Simulation summary

A (110) slab of CoGaRuV (space group F-43m) (4.1 Å thick layer) was studied in r²SCAN (remark: doubtful), where its work function equals 4.63 eV.
Within GGA-PBEsol, a neutral Se vacancy (site 7 of 7) in a sheet of Hf2Se7TeTi2 (36-atom host supercell) (remark: doubtful) is found to have a work function of 5.04 eV.
Within r²SCAN, a (100) slab of GeNiZr (space group Pnma) (6.5 Å thick layer) is found to have a work function of 4.41 eV.
A (010) slab of CoMo2W2 (space group Cm) (9.4 Å thick layer) was studied in BEEF-vdW, where its work function equals 4.20 eV.
The (110) surface of ZrCd (space group P4/nmm) (6.5 Å film) was studied in LDA, where its work function equals 3.95 eV.
Within r²SCAN-L, a (010) slab of AuCaGaIn (space group Cmc21) (15.8 Å thick layer) is found to have a work function of 3.09 eV.
The (11-20) surface of MgSc4PdCu2 (space group R-3m) (7.0 Å film) was studied in HSE12s, where its work function equals 3.67 eV.
Within r²SCAN+D3(BJ), a (10-11) slab of Ag2Ca4Ga (space group R-3m) (8.8 Å thick layer) is found to have a work function of 2.70 eV.
Within LDA, a (11-20) slab of Al2MoN2Zr3 (space group P3m1) (6.4 Å thick layer) is found to have a work function of 3.45 eV.
A sheet of Cl4ORuTl (space group C2/m) (1L nanosheet) was studied in rVV10, where its work function equals 6.86 eV.
Within GGA-PBEsol, a (001) slab of MnNi5Pt6 (space group P2/m) (12.9 Å thick layer) is found to have a work function of 5.43 eV.
Within rev-vdW-DF2, a (110) slab of As4BiLa5 (space group I4/mmm) (9.3 Å thick layer) is found to have a work function of 3.69 eV.
The (11-20) surface of BaLa2Co (space group R3m) (4.1 Å film) was studied in HSE06 (remark: doubtful), where its work function equals 2.59 eV.
A (110) film of Ga2PdRu (~9 Å thick) was studied in GGA-PBEsol, where its work function equals 4.85 eV.
Within r²SCAN+SOC, a (110) slab of L21 GaRu2V (6.3 Å thick layer) is found to have a work function of 4.68 eV.
The (100) surface of YCo2BGe (space group I4mm) (3.7 Å film) was studied in r²SCAN, where its work function equals 3.91 eV.
A (001) slab of Ga2NbV2 (space group C2/m) (9.7 Å thick layer) was studied in vdW-DF-C09, where its work function equals 2.99 eV.
A (110) slab of Co3Fe5NiPt (space group P4mm) (3.8 Å thick layer) was studied in r²SCAN, where its work function equals 4.76 eV.
A (001) slab of Ag2Au5 (space group C2/c) (7.5 Å thick layer) was studied in r²SCAN, where its work function equals 4.69 eV.
Within r²SCAN+rVV10, a (010) slab of Al3Cu2HfNiSc2 (space group Amm2) (6.0 Å thick layer) is found to have a work function of 3.62 eV.
Within HSE06, a (10-11) film of GaIn2Sr4 (roughly 14 angstroms thick, using the ordered phase's crystallographic axes, outermost strontium atoms replaced by calcium) is found to have a work function of 3.07 eV.
A (100) slab of Al4FeGe2Sc2 (space group I4/mmm) (6.0 Å thick layer) was studied in r²SCAN, where its work function equals 4.24 eV.
Within GGA-PBEsol, a (110) slab of CrO4Pd (space group I41md) (8.9 Å thick layer) is found to have a work function of 6.22 eV.
A (100) slab of Hf2Ni2Zn3 (space group C2/m) (8.2 Å thick layer) was studied in r²SCAN, where its work function equals 3.81 eV.
Within r²SCAN, a (10-11) slab of Ni2PtSn4 (space group R-3m) (10.7 Å thick layer) is found to have a work function of 4.52 eV.
A (11-20) slab of AlBaSrZn (space group R3m) (4.5 Å thick layer) was studied in GGA-PBEsol, where its work function equals 2.74 eV.
A (100) slab of PbTe3 (space group P4/nmm) (8.9 Å thick layer) was studied in r²SCAN+rVV10, where its work function equals 4.57 eV.
Within GGA-PBEsol, a (11-20) slab of BiIr2O6 (space group P-31m) (7.9 Å thick layer) (remark: not the ground state; doubtful) is found to have a work function of 5.68 eV.
A (11-20) slab of HfInNTi (space group P-3m1) (7.9 Å thick layer) was studied in HSE12, where its work function equals 3.36 eV.
A (100) slab of chromium phosphide (space group I41md) (10.5 Å thick layer) was studied in r²SCAN (remark: doubtful), where its work function equals 4.65 eV.
A (10-10) slab of CuGe2Mg3Y3 (space group P-62m) (12.4 Å thick layer) was studied in r²SCAN, where its work function equals 3.00 eV.
A (100) film of Ta4N5 (about 14 Å thick, with O for the outermost N) was studied in HSE06, where its work function equals 2.98 eV.